Simulation summary

optB88-vdW//r2SCAN+rVV10 predicts that the reaction O-H* + Ru(tmm)(CO)3 → O-Ru(CO)3(tmm·H)* (Ru(tmm)(CO)3 = tricarbonyl(trimethylenemethane)ruthenium) on Si(100)(2×1) saturated with one OH/H pair per dimer (all OH on one side of the row) (1.18 nm² cell) (remark: r2SCAN+rVV10 missed its lab check on barriers) has an E_a from the adsorbed state of 0.95 eV and a ΔE_TS (vs. separated reactants) of 0.27 eV.
ωB97M-V//r2SCAN+rVV10 predicts that the reaction MoO2Br* + H2 → MoHO2* + HBr on amorphous TiO2 with 4.1 OH nm⁻² after the reaction O-H* + MoO2Br2 → O-MoO2Br* + HBr (1.46 nm² cell) (remark: not checked against measurements; one patch of a glass that a learned potential made; the precursor's own reaction is doubtful) has an E_a from the adsorbed state of 1.37 eV, a ΔE_TS (vs. separated reactants) of 1.27 eV, a reaction energy from the separated reactants to the adsorbed products of 0.63 eV, a reaction energy including product desorption, relative to the separated reactants of 1.01 eV and a ΔE_des (gaseous product) of 0.38 eV.
optB88-vdW//r2SCAN+rVV10 predicts that the reaction [C6H6N]* + GaCl3 → Cl* + [C6H6N]GaCl2 at a full inhibitor layer of aniline (bound by aniline → C6H6N* + ½ H2; 4.5 per nm²) on TiN (100), bare (1.78 nm² cell) (remark: not checked against measurements; an unconfirmed saddle; its electronic state is in doubt) has an E_a from the adsorbed state of 1.58 eV.
ωB97M-V//r2SCAN+rVV10 gives the reaction C6H6O3P* + H* → PhPO3H2 at a full inhibitor layer of phenylphosphonic acid (bound by PhPO3H2 + OH* → PC6H6O3* + H2O; 3.4 per nm²) on non-crystalline SiO2 with 4.1 surface OH groups per square nanometer (1.45 nm² cell) (remark: r2SCAN+rVV10 missed its lab check on layers' densities and losses; one patch of a glass that a learned potential made; the saddle may be that of another motion; the slab has a lower form) an activation energy (E_act) of 2.47 eV.
optB88-vdW//r2SCAN+rVV10 predicts that the reaction O-H* + Hf(OtBu)4 → O-Hf(OtBu)3* + tBuOH (Hf(OtBu)4 = tetrakis(tert-butoxo)hafnium) on SiC (4H polytype, (0001) surface, one OH bound to each top Si) (1.80 nm² cell) (remark: r2SCAN+rVV10 missed its lab check on barriers; on the hexagonally stacked one of this polytype's two terraces) has an E_a from the adsorbed state of 0.50 eV and a ΔE_TS (vs. separated reactants) of -0.61 eV.
RPBE//r2SCAN+rVV10 gives the reaction HfCp2Cl2 → Hf(C5H5)2Cl* + Cl* (HfCp2Cl2 = dichlorobis(cyclopentadienyl)hafnium) on clean Co(0001) (0.84 nm² cell) (remark: r2SCAN+rVV10 missed its lab check on barriers; a higher saddle may lie on the way; crowded by its periodic images; the adsorbed molecule has a nearly broken bond) an E_a from the adsorbed state of 0.07 eV.
r2SCAN+rVV10 gives the reaction 2 PC6H6O3* → PC6H6O2* + PC6H5O3* + HO* at a full inhibitor layer of phenylphosphonic acid (bound by PhPO3H2 → PC6H6O3* + ½ H2; 4.7 per nm²) on bare Cu(111) (1.48 nm² cell) (remark: this method missed its lab check on layers' densities and losses) an activation energy (E_act) of 2.50 eV.
ωB97M-V//r2SCAN+rVV10 predicts that the reaction O-H* + Hf(OiPr)4 → O-Hf(OiPr)3* + iPrOH (Hf(OiPr)4 = tetraisopropoxohafnium) at a full inhibitor layer of aniline (bound by aniline + OH* → C6H6N* + H2O; 4.2 per nm²) on non-crystalline HfO2 with 6.7 surface OH groups per square nanometer (1.19 nm² cell) (remark: not checked against measurements; a surface atom is drawn up, over an unknown barrier; an unconfirmed saddle; crowded by its periodic images; one patch of a glass that a learned potential made) has an E_a from the adsorbed state of 1.87 eV.
rev-vdW-DF2//r2SCAN+rVV10 gives the reaction Mo(CO)5* + H2 → Mo(CO)4(H2)* + CO on wurtzite CoO(0001) with 5.7 bridging OH per nm² (a model of cobalt's native oxide), carrying the product of Mo(CO)6 → Mo(CO)5* + CO (1.40 nm² cell) (remark: not checked against measurements; a lower path may exist; the ligand could probably leave far faster unaided; this method nearly closes the oxide's gap) an E_a from the adsorbed state of 0.50 eV and a ΔE_TS (vs. separated reactants) of 0.42 eV.
optB88-vdW//r2SCAN+rVV10 gives the reaction C3H9Si* + H2 → C3H10Si + H* at a full inhibitor layer of (diethylamino)trimethylsilane (bound by SiMe3(NEt2) → C4H10N* + SiC3H9*; 1.3 per nm²) on bare Mo(110) (1.54 nm² cell) (remark: r2SCAN+rVV10 missed its lab check on layers' densities and losses; a barrierless path may exist; a lower path may exist; the saddle may be that of another motion) an E_a from the adsorbed state of 0.68 eV and a ΔE_TS (vs. separated reactants) of 0.57 eV.
optB88-vdW//r2SCAN+rVV10 gives the reaction Hf(OiPr)4 → Hf(OiPr)3* + OiPr* (Hf(OiPr)4 = tetraisopropoxohafnium) on bare cubic TaN(100), distorted (1.54 nm² cell) (remark: r2SCAN+rVV10 missed its lab check on barriers; a structure isn't fully relaxed; its electronic state is in doubt; the ideal slab's distortion is peculiar to this cell) an E_a from the adsorbed state of 1.80 eV and a ΔE_TS (vs. separated reactants) of -2.70 eV.
r2SCAN+rVV10 predicts that the reaction MoCl5 → MoCl4* + Cl* at a full inhibitor layer of (dimethylamino)trimethylsilane (bound by SiMe3(NMe2) → SiC5H14N* + ½ H2; 0.9 per nm²) on NiSi(010) (bare, space group Pnma, shortest axis b) (1.13 nm² cell) (remark: not checked against measurements; an unconfirmed saddle; the slab has a lower form) has an E_a from the adsorbed state of 0.50 eV.
r2SCAN+rVV10 predicts that the reaction C4H10O3P* → C4H9O3P + H* at a full inhibitor layer of butylphosphonic acid (bound by BuPO3H2 → PC4H10O3* + ½ H2; 4.8 per nm²) on clean Pt(111) (1.67 nm² cell) (remark: this method missed its lab check on layers' densities and losses; the reference surface relaxed to a lower form) has an activation energy (E_act) of 0.86 eV and a reaction energy before product desorption of 0.50 eV.
optB88-vdW//r2SCAN+rVV10 predicts that the reaction C4H7O2* + H2 → nPrCOOH + H* at a full inhibitor layer of butanoic acid (bound by nPrCOOH + OH* → C4H7O2* + H2O; 4.5 per nm²) on non-crystalline Al2O3 with 7.2 surface OH groups per square nanometer (1.11 nm² cell) (remark: r2SCAN+rVV10 missed its lab check on layers' densities and losses; a higher saddle may lie on the way; one patch of a glass that a learned potential made; the reference surface relaxed to a lower form; the slab has a lower form) has an E_a from the adsorbed state of 2.05 eV and a ΔE_TS (vs. separated reactants) of 1.94 eV.
rev-vdW-DF2//r2SCAN+rVV10 predicts that the reaction Ge-H* + SiCl4 → Ge-Cl* + SiHCl3 on Ge(100)-(2×1) with H-Ge-Ge-H surface dimers (one H per dimer atom) (1.28 nm² cell) (remark: r2SCAN+rVV10 missed its lab check on barriers) has an E_a from the adsorbed state of 1.31 eV and a ΔE_TS (vs. separated reactants) of 1.02 eV.
r2SCAN+rVV10 predicts that the reaction Ru(dmbd)(CO)3 → Ru(dmbd)(CO)2* + CO* (Ru(dmbd)(CO)3 = tricarbonyl(2,3-dimethylbutadiene)ruthenium) on H/Ru(0001) (θ = 1 ML, fcc hollows) (1.01 nm² cell) (remark: this method missed its lab check on barriers; the saddle may be that of another motion) has an E_a from the adsorbed state of 0.90 eV and a ΔE_TS (vs. separated reactants) of 0.21 eV.